Calculated properties

When monoclinic C$_6$H$_4$Br$_2$O$_2$S (Pc, #7) is calculated with rVV10 (remark: doubtful), the hole mass (harmonic mean over directions) is 3.621 m_e.

We ran r2SCAN meta-GGA on K2NiF4-type Ca2SiO4 (I4/mmm) (at 4 GPa) and found that its hole mass (harmonic mean over directions) is 1.067 m_e.

When monoclinic NaLa$_2$TaO$_6$ (P2$_1$/c, #14) (+2.4% (100) biaxial strain, out-of-plane dimension fixed) is calculated with GGA-PBEsol, the hole mass (harmonic mean over directions) is 2.997 m_e, the energy relative to the unstrained cell is 11.16 meV/atom and the mean in-plane stress, positive in tension is 5.453 GPa.

When rhombohedral Sr$_3$Ca$_5$Ni$_2$S$_{12}$ (R32, #155) (-2.4% (11$\bar{2}$0) biaxial strain, out-of-plane dimension fixed) is calculated with r2SCAN meta-GGA, the hole mass (harmonic mean over directions) is 0.680 m_e, the energy relative to the unstrained cell is 11.51 meV/atom and the mean in-plane stress, positive in tension is -3.543 GPa.

When monoclinic Mg$_2$MnCdSeTe$_3$ (Pm, #6) (at the lattice parameters of Mg$_2$CdHgSeTe$_3$) is calculated with HSE06 hybrid DFT, the hole mass (harmonic mean over directions) is 0.422 m_e and the largest spin moment on one atom is 4.525 μB.

We ran r2SCAN meta-GGA on orthorhombic CsMg$_3$CdSb$_3$ (Pmm2, #25) and found that its hole mass (harmonic mean over directions) is 0.326 m_e, its shear modulus (Hill average) is 15.10 GPa, its Young's modulus (Hill average) is 37.46 GPa, its Poisson's ratio (Hill average) is 0.241 and its longitudinal speed of sound in a polycrystal is 3.177 km/s.

When rhombohedral NiPbH$_6$ (R$\bar{3}$m, #166) is calculated with optB88-vdW (remark: doubtful), the hole mass (harmonic mean over directions) is 0.392 m_e.

We ran GGA-PBEsol on wolframite InTaO$_4$ (P2/c, #13) (ε$_{biax}$ = +1% in the (001) plane) and found that its hole mass (harmonic mean over directions) is 1.990 m_e, its energy relative to the unstrained cell is 1.926 meV/atom and its mean in-plane stress, positive in tension is 2.781 GPa.

We ran r2SCAN meta-GGA on Pb4SSeTe2 (Fmmm) and found that its hole mass (harmonic mean over directions) is 0.121 m_e and its energy relative to the Pmmm order is -32.51 meV/atom.

When ZnS (P3m1) (+2% biaxial strain in the (10-10) plane) is calculated with DFT-LDA, the hole mass (harmonic mean over directions) is 0.394 m_e. When unstrained ZnS (phase not stated) is measured, the hole mass is 0.57 m_e (average weighted mass).

We ran r²SCAN+D4+SOC on triclinic C$_{18}$H$_{12}$N$_4$ (P$\bar{1}$, #2) (remark: doubtful) and found that its hole mass (harmonic mean over directions) is 0.781 m_e.

When gamma-PbGe$_4$O$_9$ (+3.6% strain along the [100] axis, no transverse cell relaxation) is calculated with r2SCAN meta-GGA (remark: doubtful), the hole mass (harmonic mean over directions) is 2.739 m_e.